r2SCAN meta-GGA gives Ge20.1W6.6Ti2.8Bi1.9O68.6 glass (remark: a learned potential made the glass) a static dielectric constant of 7.53.
r2SCAN meta-GGA predicts that silicon-selenium glass (48 at.% Si and 52 at.% Se) (remark: a learned potential made the glass) has a static dielectric constant of 7.90.
r2SCAN meta-GGA predicts that In22.1Ga10.9Sn5.8O61.2 glass (remark: a learned potential made the glass) has a static dielectric constant of 14.7.
r2SCAN meta-GGA gives Ti18.2Y18.2O63.6 glass (remark: a learned potential made the glass) a static dielectric constant of 23.9.
r2SCAN meta-GGA predicts that amorphous Si49Al29Ca22 oxide (remark: a learned potential made the glass) has a static dielectric constant of 7.17.
r2SCAN meta-GGA gives Hf17.8Si7.2W6.2O68.8 glass (remark: a learned potential made the glass) a static dielectric constant of 11.7.
r2SCAN meta-GGA predicts that Sn21.7Ga10.7In3.2O64.3 glass (remark: a learned potential made the glass) has a static dielectric constant of 13.7.
r2SCAN meta-GGA gives Si21.5Mg9.8B6.4O62.3 glass (remark: a learned potential made the glass) a static dielectric constant of 5.27.
r2SCAN meta-GGA predicts that germanium-tellurium-sulfur glass (40 at.% Ge, 6 at.% Te and 54 at.% S) (remark: a learned potential made the glass) has a static dielectric constant of 10.9.
r2SCAN meta-GGA predicts that In23.9Al11.4Sn3.9O60.8 glass (remark: a learned potential made the glass) has a static dielectric constant of 13.7.
r2SCAN meta-GGA predicts that Al16.8Ca15.9Si10.3O47.3N9.7 glass (remark: a learned potential made the glass) has a static dielectric constant of 9.71.
r2SCAN meta-GGA gives In35.4Mg5.8O58.8 glass (remark: a learned potential made the glass) a static dielectric constant of 17.1.
r2SCAN meta-GGA gives Zr20.1Ta8.6Hf3.2O68.1 glass (remark: a learned potential made the glass) a static dielectric constant of 22.0.
r2SCAN meta-GGA gives La31.7Zr6.9O61.4 glass (remark: a learned potential made the glass) a static dielectric constant of 27.4.
r2SCAN meta-GGA gives Si27.2Y4.6Mg3.5O64.7 glass (remark: a learned potential made the glass) a static dielectric constant of 6.23.
r2SCAN meta-GGA gives amorphous Ge21Sn12Se67 (remark: a learned potential made the glass) a static dielectric constant of 10.2.
r2SCAN meta-GGA gives Si28.3B3.9Li3.6O64.2 glass (remark: a learned potential made the glass) a static dielectric constant of 4.05.
r2SCAN meta-GGA gives Al24.5Si10.6B5.7O44.4N14.8 glass (remark: a learned potential made the glass) a static dielectric constant of 7.93.
r2SCAN meta-GGA predicts that Ti16.1Al15.1Hf4.7O64.2 glass (remark: a learned potential made the glass) has a static dielectric constant of 17.0.
r2SCAN meta-GGA predicts that amorphous Ta79La21 oxide (remark: a learned potential made the glass) has a static dielectric constant of 19.2.
r2SCAN meta-GGA predicts that amorphous Ge16Sn10Se74 (remark: a learned potential made the glass) has a static dielectric constant of 8.96.
r2SCAN meta-GGA predicts that Hf20.9La12.4Si2.1O64.6 glass (remark: a learned potential made the glass) has a static dielectric constant of 21.2.
r2SCAN meta-GGA predicts that amorphous Ge9As5Sb5Se81 (remark: a learned potential made the glass) has a static dielectric constant of 9.74.
r2SCAN meta-GGA predicts that amorphous Si82Y18 oxide (remark: a learned potential made the glass) has a static dielectric constant of 5.80.
r2SCAN meta-GGA gives germanium-silicon-tellurium glass (29 at.% Ge, 19 at.% Si and 52 at.% Te) (remark: a learned potential made the glass) a static dielectric constant of 20.9.
r2SCAN meta-GGA predicts that amorphous Si57La37B6 oxide (remark: a learned potential made the glass) has a static dielectric constant of 10.8.
r2SCAN meta-GGA gives germanium-silicon-arsenic-tellurium glass (16 at.% Ge, 13 at.% Si, 29 at.% As and 42 at.% Te) (remark: a learned potential made the glass) a static dielectric constant of 15.9.
r2SCAN meta-GGA predicts that Ti16.9Ta11.8Al3.2O68.1 glass (remark: a learned potential made the glass) has a static dielectric constant of 21.7.
r2SCAN meta-GGA gives amorphous Sn73Zn27 oxide (remark: a learned potential made the glass) a static dielectric constant of 15.1.
r2SCAN meta-GGA gives amorphous Ta53Al38Ti9 oxide (remark: a learned potential made the glass) a static dielectric constant of 14.8.
r2SCAN meta-GGA predicts that Zr19.5Hf5.9La5.9Y3.5O65.1 glass (remark: a learned potential made the glass) has a static dielectric constant of 23.2.
r2SCAN meta-GGA predicts that amorphous Al57Zr22Hf21 oxynitride with 50% N (remark: a learned potential made the glass) has a static dielectric constant of 19.3.